At the PBEsol level, orthorhombic Ti3P (#62) shows a magnetic moment of 0.00 μ_B/atom. At the r²SCAN level, cubic InHf3 (#221) shows a magnetic moment of 0.00 μ_B/atom. At the r²SCAN level, cubic TiHfBa2O6 (#225) shows a magnetic moment of 0.00 μ_B/atom.